DFT results

Calculations on yavapaiite-type SrGeP2O8 (C2/m, No. 12) with GGA-PBEsol yield a median ħω of optical transitions of 11.54 eV.

With PBEsol+DMFT, we obtain for BaCaMnO4 (I4mm) (+1.5% uniaxial strain along [001]) a max. long-lived d moment (PM state) of 2.923 μB and a highest instantaneous on-site magnetic moment of the d electrons of 3.131 μB.

Calculations on Cu3Li4 (I4/mmm, No. 139) with GGA-PBEsol yield a formation energy per atom of 0.03 eV per atom.

With HSE, we obtain for SnBiTe3 (P21/m) a computed band-gap energy of 0.00 eV.

Calculations on GaFeLu2C (P4/mmm, No. 123) with GGA-PBEsol yield a lowest zone-center optical phonon frequency (negative if imaginary) of 45.80 1/cm.

Calculations on AgCo3Rh (R3m, No. 160) with r²SCAN yield a net spin moment of 1.30 Bohr magnetons per atom.

With PET-OMat-S (machine-learned potential), we obtain for SnNbHf2 (Cmcm, No. 63) a lowest zone-center optical phonon frequency (negative if imaginary) of 76.97 1/cm.

Calculations on SnNiNa2O4 (P2/m, No. 10) (spins up-up-down) with r²SCAN yield a max. atomic spin moment m_s of 1.648 μB and a total energy relative to the ferromagnetically initialised calculation of -3.492 meV per Ni atom.